Computed values

We ran rev-vdW-DF2 on one nitrogen atom incorporated on the platinum sublattice of PtSi at 4.0 Å below the silicon-terminated (011) face (unit cell with b < a < c, N leaves the site during geometry optimization) (remark: this method missed its lab check on pure metals) and found that its substitution energy E<sub>sub</sub> with NH<sub>3</sub> gas minus 3/2 H<sub>2</sub> as the N reservoir and solid Pt as the Pt reservoir is 2.03 eV. When a free-standing 0.92 nm thick (111) film of TiAl [P4/mmm] (indices of the four-atom cell, 4 atomic layers) is calculated with PBEsol on rescaled r2SCAN geometries (remark: functionals differ widely on its moments), the maximum magnetic moment per atomic site is 0.39 μ_B, the minimum local magnetic moment (negative if antiparallel to the largest) is -0.01 μ_B and the net magnetic moment per 8-atom cell (sum of atomic moments) is 0.78 μ_B. We ran r2SCAN molecular dynamics on a recoiling Si atom in SiGe [F-43m, cubic] (4-fold coordinated by Ge, 144 atoms in the cell, 0 K, knock-on direction ≈3° from [100] and 53° from an outward bond vector, Ge atom 4.2 Å ahead and 1.8 Å off that line, one run with recoil energy 18.8 eV) and found that its PKA kinetic energy at t = 36.44 fs is 7.55 eV, its PKA kinetic energy at t = 55.5 fs is 0.19 eV, its PKA kinetic energy at t = 82.8 fs is 0.53 eV, its PKA kinetic energy at t = 122.29 fs is 0.98 eV, its PKA kinetic energy at t = 187.2 fs is 0.88 eV and its PKA kinetic energy at t = 277.9 fs is 0.65 eV. When an isolated pair of neutral Si and Mo atoms (lowest electronic state found, head-on collision, by centre-of-mass energy) is calculated with scalar-relativistic MP2 (remark: not checked against measurements), the distance of closest approach at 3000 eV is 0.3488 Å. When hydrogen interstitial close to the amorphous HfO<sub>2</sub>/amorphous Al<sub>2</sub>O<sub>3</sub> interface (1.4 Å inside a-Al<sub>2</sub>O<sub>3</sub> from interface 2, coordinated by 1 O (q = +1) or 2 Hf (q = -1), E<sub>F</sub> = E<sub>V</sub> of a-HfO<sub>2</sub>, H<sub>2</sub> molecule reference) is calculated with HSE06 hybrid DFT (remark: one site in one model; not checked against measurements), the formation energy of the +1 charge state is -2.76 eV. We ran DFT-LDA on ZrO<sub>2</sub> (polar orthorhombic, Pca2_1) with Ge on 6.25% of cation sites, dopants filling adjacent cation planes in turn, the planes perpendicular to the orthorhombic c axis of the polar phase (polarization flipped uniformly in a stress-free Zr<sub>30</sub>Ge<sub>2</sub>O<sub>64</sub> cell, Pbcm route with oxygen moving to the other side of the cation planes) (remark: not checked against measurements) and found that its energy barrier to polarisation reversal, ΔE<sub>b</sub> is 138.4 meV per formula unit, its energy of the switched state relative to the initial state, with the dopant sites unchanged is 0.0 meV per formula unit and its P<sub>sp</sub> (half the switching charge along c) is 75.3 μC/cm². When the gas-phase reaction Sb(OiPr)3 → SbH(OiPr)2 + Me2CO is calculated with PBE0-D3(BJ), the magnitude of the imaginary frequency at the transition state is 506 cm⁻¹, the TS C-H bond distance (cleaving bond) is 1.449 Å, the TS Sb-O bond distance (cleaving bond) is 2.347 Å and the forming Sb-H bond length in the transition state is 1.882 Å. We ran r2SCAN-D4//ωB97X-D3(BJ) on gaseous MoClBr4 (name: tetrabromochloromolybdenum) (remark: not checked against measurements; a ground state's spin is unsure) and found that its adiabatic ionisation energy is 8.53 eV. We ran TASK on r2SCAN geometries on aluminum-doped silicon (Fd-3m) with a substitutional dopant concentration of 9.2×10²⁰ cm⁻³ (1.85 at.%) (periodic neutral impurities, r2SCAN lattice of the undoped host, spin-orbit coupling neglected) (remark: the same calculation in HSE06 missed its lab check) and found that its calculated bandgap shift of the undoped host with the same number of holes and a uniform compensating background is 0.020 eV, its optical effective mass of the undoped host with the same number of holes in a jellium background is 0.339 mₑ and its unscreened plasma frequency ħω_p (undoped host, same hole density, compensating jellium) is 1.93 eV. When CdHf<sub>2</sub> [I4/mmm, tetragonal] (at the r2SCAN equilibrium geometry) is calculated with HSE06 + Boltzmann transport with a constant mean free path (remark: the same calculation in r2SCAN missed its lab check), the apparent carrier density 1/(e·abs(⟨R<sub>H</sub>⟩)) at 295 K is 1.02 ×10²² cm⁻³ and the μ<sub>Hall</sub>/ℓ (T = 295 K, MFP ℓ in nm) is 2.97 cm²/Vs. We ran rev-vdW-DF2 on an ordered monolayer of the carboxylic acid C7H6O2 (R-COOH → RCOO* + ½ H2, R = phenyl) on bare TiN(100) (remark: not checked against measurements; a small difference, which magnifies errors) and found that its reaction energy ΔE<sub>r</sub> per molecule inserted into the monolayer (from 3.20 to 3.74 molecules/nm², negative if downhill) is -2.8 eV and its reaction energy ΔE<sub>r</sub> per molecule inserted into the monolayer (from 3.74 to 4.48 molecules/nm², negative if downhill) is -2.8 eV. We ran r2SCAN+rVV10 on the reaction RuCpEt(CO)2 → Ru(C5H5)(CO)2* + Et* (RuCpEt(CO)2 = dicarbonyl(cyclopentadienyl)(ethyl)ruthenium) on amorphous WO<sub>3</sub> slab with a surface OH density of 4.1 per nm², modeling the native oxide on tungsten (A = 1.46 nm² per cell) (remark: not checked against measurements; one patch of a glass that a learned potential made) and found that its energy change of reaction from isolated reactants to adsorbed products is -0.09 eV. We ran PBEsol on r2SCAN geometries on the model's only Al atom bonded to three O, one Al and one W in the amorphous Al2O3 in a stack of a-Al<sub>2</sub>O<sub>3</sub> with W(110) top and bottom electrodes (remark: atoms' shifts narrowly missed their lab check; one small model of the interface; the stack has a lower, rebuilt form; the shift's zero is unsure by a few tenths of an eV; the frozen core made Al's shifts 12% off in test molecules) and found that its initial-state Al 2p binding-energy shift (relative to the mean line 3 to 5.5 Å from the metal in the amorphous Al2O3) is -0.91 eV. We ran r2SCAN+rVV10 on Si(100)-(2×1), with one H on each dimer atom, after adsorbing 0.8 HCl per nm² (1.18 nm² cell) (remark: a rebuilt layer, which a real surface needn't reach) and found that its mean Bader charge per added hydrogen atom bonded to 1 Si is -0.67 e and its mean H-Si bond length for added H bonded to 1 Si is 1.493 Å. When an O atom (bonded to 3 In and 1 Ga at 2.13 to 2.17 Å) in amorphous In-Ga-Zn-O (In:Ga:Zn = 3:1:1) (quenched structure 1, no defects) is calculated with r2SCAN meta-GGA (remark: such values missed their lab check; a learned potential made the glass), the oxygen-17 quadrupolar coupling C_Q is 1.90 MHz and the asymmetry η<sub>Q</sub> of the quadrupole coupling tensor is 0.89. When PtLa [Cmcm, orthorhombic] (monocrystalline with (110) top facet, current flow along [001], zero surface specularity) is calculated with r2SCAN + a Boltzmann size-effect model (remark: not checked against measurements; its bulk resistivity comes from a calculation that missed its lab check), the film resistivity ρ at t = 5 nm, T = 295 K is 20.7 μΩ·cm, the film resistivity ρ at t = 10 nm, T = 295 K is 17.4 μΩ·cm and the film resistivity ρ at t = 20 nm, T = 295 K is 15.7 μΩ·cm. When the gas-phase ion-pair formation e⁻ + CF3CH2CF3 → CF3CHCF3⁺ (rearranged) + H⁻ + e⁻ (parent molecule: 1,1,1,3,3,3-hexafluoropropane) is calculated with r2SCAN-D4//ωB97X-D3(BJ) (remark: not checked against measurements), the 0 K thermochemical threshold energy is 12.95 eV. When the etch step (*O)2Si(OH)2 + HF(g) → (*O)SiF(OH)2 + *OH (HF breaking the Si-O back bond, with a neighbouring group of the surface as the proton's relay) on amorphous SiO<sub>2</sub> surface with 4.1 OH nm⁻² (one Si at the site coordinated before the step to O at 1.60, 1.63, 1.64 and 1.64 Å, 1.45 nm² simulation cell) is calculated with r2SCAN+rVV10 (remark: one patch of a glass that a learned potential made; one site of one small amorphous model; the surface is metastable, as it has a lower form), the zero-point correction to the activation barrier from the adsorbed state is -0.01 eV, the zero-point energy correction to the transition-state energy, relative to the separated reactants is 0.06 eV, the ΔZPE_ads (before reaction) is 0.08 eV and the ΔE<sub>ZPE</sub> for the reaction, from isolated reactants to product is 0.08 eV. When gaseous SnH2Et2 (name: diethyldihydridotin) is calculated with ωB97M-V//ωB97X-D3(BJ), the weight of C-centered 2p orbitals in the vertical-ionization hole orbital is 63 %, the weight of Sn-centered 5p orbitals in the vertical-ionization hole orbital is 19 %, the weight of H-centered 1s orbitals in the vertical-ionization hole orbital is 13 % and the hole-orbital RMS radius (vertical ionisation) is 2.1 Å. We ran LAK on r2SCAN geometries on an O atom (bonded to 1 Ga and 2 Zn; 3.65 Å from the defect) at interstitial H (charge +1; as a hydroxyl; nearest metals Zn at 2.4 Å, Zn at 2.5 Å, In at 2.6 Å, Ga at 2.6 Å and In at 2.7 Å) in amorphous In-Ga-Zn-O (In:Ga:Zn = 1:3:2) (remark: such values missed their lab check; a learned potential made the glass) and found that its oxygen-17 quadrupolar coupling C_Q is 3.51 MHz. When Ni(CH3C(O)CHC(CH2)O)(acac) adsorbed on Ni/Si-terminated NiSi(111) (acac: acetylacetonate) is calculated with RPBE//rev-vdW-DF2 (remark: the same calculation in rev-vdW-DF2 missed its lab check; close to its periodic image, so may depend on the cell's size), the E<sub>f</sub> (vs. Ni(s), CH<sub>4</sub>(g), H<sub>2</sub>O(g), H<sub>2</sub>(g)) is 11.72 eV. We ran PBEsol on HSE06 geometries on interstitial hydrogen in sapphire (alumina) (charge state 0, total spin 1/2, approximate point group S<sub>6</sub>) (remark: this charge is never the stable one) and found that its combined contribution of all aluminum atoms to the net spin magnetisation is 0.03 electrons, its combined contribution of all hydrogen atoms to the net spin magnetisation is 0.61 electrons and its combined contribution of all oxygen atoms to the net spin magnetisation is 0.36 electrons. We ran r2SCAN + T-matrix on sulfur incorporated on the carbon sublattice in 4H-silicon carbide [P6<sub>3</sub>mc, hexagonal] (4H, C(h) site, q = +2) (remark: not checked against measurements; the defect's scattering is probably a little low; a weak resonance can come from the cell's size) and found that its phonon frequency at the scattering resonance is 7.4 THz. We ran LAK ΔSCF on r2SCAN geometries on a Ga atom (neighbours O at 1.81, 1.87, 1.99 and 2.08 Å; H at 1.59 Å; nearest metal Ga at 3.04 Å; 1.58 Å from the defect) at an O vacancy holding one H (charge -1; as H on metal; the missing O was bonded to 3 In and 1 Ga; nearest metals Ga at 1.7 Å, In at 1.8 Å, In at 2.5 Å, Ga at 3.6 Å and Ga at 3.7 Å) in amorphous In-Ga oxide (In:Ga = 1:1) (remark: not checked against measurements; a learned potential made the glass; metals trap two of the electrons, and in HSE06 such forms are almost never as stable as charge +1; without the cell's charged background, about 0.2 eV higher per unit of positive charge) and found that its E<sub>B</sub>(Ga 2p) − ⟨E<sub>B</sub>(Ga 2p, defect-free film)⟩ is -0.16 eV.